1. BaAlSnH (P3m1, #156): r²SCAN+rVV10 orientationally averaged effective hole mass (harmonic average) 0.220 m_0